First-principles data

formula	case	theory	remark	C 1s core-level binding energy (CLBE, from the surface's pre-adsorption vacuum level, aligned to one measured peak) [eV]
α-cristobalite SiO2 (101) with silanol number αOH = 4.9 nm⁻² (single silanols)	C atom (in C10H18HfNO; bonded to H, 2 C and Hf; one of 5 alike) of the adsorbed product of the step O-Hf(C5H5)(NMe2)2* + iPrOH → O-Hf(C5H5)(NMe2)(OiPr)* + HNMe2 (earlier: HfCp(NMe2)3 binds at O-H and loses NMe2 as HNMe2), 0.61 nm⁻² coverage	PBEsol ΔSCF on r2SCAN+rVV10 geometries	its lab check passed, but had no case like this; the product may have lower forms	290.24